Computed values

Compound & Symmetry & Functional & Result \\
\hline
KPuSn2F8 & P-1, triclinic & r2SCAN+U & zz component of the K electric-field-gradient tensor in its principal axis system -1.46 ×10²¹ V/m²; EFG asymmetry (K) 0.44; abs(CQ) for K 2.13 MHz; highest pure quadrupole resonance frequency of potassium 1.10 MHz; zz component of the Sn electric-field-gradient tensor in its principal axis system -22.0 ×10²¹ V/m²; EFG asymmetry (Sn) 0.21 \\
FeRuP & P4/nmm & r2SCAN & zz component of the P electric-field-gradient tensor in its principal axis system -1.20 ×10²¹ V/m²; EFG asymmetry (P) 0.00 \\
MoRh2B4 & Immm & r2SCAN & zz component of the Mo electric-field-gradient tensor in its principal axis system 4.44 ×10²¹ V/m²; EFG asymmetry (Mo) 0.01; abs(CQ) for Mo 2.36 MHz; highest pure quadrupole resonance frequency of molybdenum 0.709 MHz; zz component of the Rh electric-field-gradient tensor in its principal axis system 3.21 ×10²¹ V/m²; EFG asymmetry (Rh) 0.28 \\
NaCeAgS3 & P21/m, monoclinic & r2SCAN & zz component of the Na electric-field-gradient tensor in its principal axis system 0.29 ×10²¹ V/m²; EFG asymmetry (Na) 0.06; abs(CQ) for Na 0.725 MHz; highest pure quadrupole resonance frequency of sodium 0.363 MHz; zz component of the Ag electric-field-gradient tensor in its principal axis system -5.15 ×10²¹ V/m²; EFG asymmetry (Ag) 0.11 \\
KPuSnTe3 & P21/m, monoclinic & r2SCAN+rVV10 & zz component of the K electric-field-gradient tensor in its principal axis system 0.96 ×10²¹ V/m²; EFG asymmetry (K) 0.61; abs(CQ) for K 1.40 MHz; highest pure quadrupole resonance frequency of potassium 0.744 MHz; zz component of the Sn electric-field-gradient tensor in its principal axis system -8.62 ×10²¹ V/m²; EFG asymmetry (Sn) 0.41 \\
ordered FrI0.25Cl0.75 & Cmmm, orthorhombic & r2SCAN+rVV10 & zz component of the I electric-field-gradient tensor in its principal axis system 1.12 ×10²¹ V/m²; EFG asymmetry (I) 0.76; abs(CQ) for I 18.7 MHz; highest pure quadrupole resonance frequency of iodine 5.13 MHz \\
YMgPd4In2 & R-3m & r2SCAN & zz component of the Y electric-field-gradient tensor in its principal axis system -0.53 ×10²¹ V/m²; EFG asymmetry (Y) 0.00; zz component of the Mg electric-field-gradient tensor in its principal axis system -0.46 ×10²¹ V/m²; EFG asymmetry (Mg) 0.00; abs(CQ) for Mg 2.22 MHz; highest pure quadrupole resonance frequency of magnesium 0.666 MHz \\
NbPtAu & Cmcm, orthorhombic & r2SCAN & zz component of the Nb electric-field-gradient tensor in its principal axis system -4.31 ×10²¹ V/m²; EFG asymmetry (Nb) 0.53; abs(CQ) for Nb 33.4 MHz; highest pure quadrupole resonance frequency of niobium 5.43 MHz \\
ordered Ba3Sb0.5AsP0.5 & P21/c, monoclinic & r2SCAN+rVV10 & zz component of the Sb electric-field-gradient tensor in its principal axis system 13.0 ×10²¹ V/m²; EFG asymmetry (Sb) 0.60; abs(CQ) for Sb 171 MHz; highest pure quadrupole resonance frequency of antimony 48.4 MHz; zz component of the As electric-field-gradient tensor in its principal axis system -5.11 ×10²¹ V/m²; EFG asymmetry (As) 0.70 \\
Zr3Nb2Ge3 & P63/mcm, hexagonal & r2SCAN & zz component of the Zr electric-field-gradient tensor in its principal axis system -5.26 ×10²¹ V/m²; EFG asymmetry (Zr) 0.35; abs(CQ) for Zr 22.4 MHz; highest pure quadrupole resonance frequency of zirconium 6.55 MHz; zz component of the Nb electric-field-gradient tensor in its principal axis system -4.40 ×10²¹ V/m²; EFG asymmetry (Nb) 0.00 \\
Mg2Rh5AgB2 & P4/mbm, tetragonal & r2SCAN & zz component of the B electric-field-gradient tensor in its principal axis system 0.55 ×10²¹ V/m²; EFG asymmetry (B) 0.24; abs(CQ) for B 0.541 MHz; highest pure quadrupole resonance frequency of boron 0.273 MHz \\
ScZr5In3 & P63/mcm & r2SCAN & zz component of the Sc electric-field-gradient tensor in its principal axis system 0.97 ×10²¹ V/m²; EFG asymmetry (Sc) 0.00; abs(CQ) for Sc 5.16 MHz; highest pure quadrupole resonance frequency of scandium 1.10 MHz; zz component of the In electric-field-gradient tensor in its principal axis system 2.05 ×10²¹ V/m²; EFG asymmetry (In) 0.29 \\